DFT results

1. intermediate of the gas-phase ligand exchange PtH(CH3)2Cp + AlH3 → PtH2(CH3)Cp + AlH2(CH3), spin multiplicity 1, containing both the breaking and the forming bonds: ωB97X-D3(BJ) length of the Pt–C bond that is cleaved in the reaction 2.30 Å, bond order (Mayer) of the Pt–C bond broken on going from reactants to products 0.40, length of the Al–H bond that is cleaved in the reaction 1.83 Å, bond order (Mayer) of the Al–H bond broken on going from reactants to products 0.32, Pt–H separation for the bond created by the reaction 1.65 Å, Pt-H MBO (bond formed on reaction) 0.54
2. gas-phase exchange Pt(CH3)2(cod) + AlI3 = Pt(CH3)(cod)I + Al(CH3)I2, cod: 1,5-cyclooctadiene: ωB97X-D3(BJ) length of the first reactant's platinum–carbon bond undergoing reaction 2.06 Å, Mayer bond index for the Pt-C bond that reacts in the first reactant 0.93, q_Hirshfeld(Pt) in the first reactant 0.36 e, d(Al–I) of the reacting bond in the second reactant 2.43 Å, Mayer bond order (MBO) of the reactive Al–I bond in the second reactant 1.29, Hirshfeld atomic charge q(Al) in the second reactant 0.35 e